diamond-cubic Ge [Fd-3m, cubic], substitutional Al atom neighboring the F interstitial (Al_{Ge}–F_{i}), at the measured lattice, charge 0, C1 but nearly Cs symmetry, local vibrational mode: the 2nd highest of 4, an asymmetric Ge-Al-Ge stretch
functional: r2SCAN
remark: the cell may be too small
tilt of the defect Al atom's oscillation direction away from ⟨111⟩: 25 °